r²SCAN+rVV10 gives the ligand transfer F* + Si(CH3)4 → CH3* + SiF(CH3)3, which hands CH3 to a top Sc atom (originally bonded to 6 F) on hexacoordinate site on the (100) face of ScF₃ (lateral cell area of 1.62 nm²) a length of the new C-Sc bond in the product of 2.35 Å.